DFT results

chlorine on the Ru sublattice at the Σ3 (112)[1-10] symmetric tilt grain boundary in RuAl with the CsCl structure, with 2.29 solute atoms per square nanometre
functional: r²SCAN
closest Cl-Ru approach: 2.36 angstrom
closest Cl-Al approach: 2.42 angstrom
Bader charge on the chlorine solute: -0.86 e
extra boundary-normal displacement of the grains compared with the clean boundary (positive = expansion): 0.08 angstrom

chlorine as an impurity at the asymmetrical 70° (10 -6 -4 1)//(8 -6 -2 -9) boundary in h.c.p. ruthenium, lowest arrangement found, 1.99 solute atoms per nm²
functional: r²SCAN
remark: the solute changed the boundary's structure
closest Cl-Ru approach: 2.27 angstrom
mean Bader charge QB per Cl impurity atom: -0.52 e
average volume of Voronoi cells centered on Cl solute atoms: 16.9 Å³